Calculated properties

formula & symmetry & system & method & DOS near E$_F$ (about ±0.2 eV) [states/eV per atom] & avg. Fermi velocity v$_F$ [10⁵ m/s] \\
\hline
Sn$_2$YZn & P4/mmm & in the MgYSn$_2$ lattice & r²SCAN+SOC & 0.418 & 7.673 \\